DFT results

* HfScCu [I4mm]: PET-MAD-S 1.6 (machine-learned potential) Voigt–Reuss–Hill shear modulus 39.53 GPa, E_VRH 102.5 GPa, elastic stiffness c11 126.6 GPa, elastic stiffness c12 48.12 GPa, elastic stiffness c13 70.23 GPa, elastic stiffness c33 125.5 GPa
* CsK4H5 [C2/m]: PBEsol Voigt–Reuss–Hill shear modulus 9.80 GPa, E_VRH 23.55 GPa, Poisson's ratio (Hill) 0.202, longitudinal sound velocity vl (polycrystalline) 3.571 km s⁻¹, transverse acoustic velocity vT in polycrystalline form 2.183 km s⁻¹
* YAu2Zn3 [P6/mmm]: SevenNet-l3i5 (machine-learned potential) Voigt–Reuss–Hill shear modulus 26.25 GPa, E_VRH 72.33 GPa, elastic stiffness c11 131.6 GPa, elastic stiffness c12 77.14 GPa, elastic stiffness c13 79.08 GPa, elastic stiffness c33 155.5 GPa
* LaAlSi [I4_1md]: PBEsol Voigt–Reuss–Hill shear modulus 59.06 GPa, E_VRH 144.0 GPa, elastic stiffness c11 128.5 GPa, elastic stiffness c12 58.03 GPa, elastic stiffness c13 53.82 GPa, elastic stiffness c33 188.1 GPa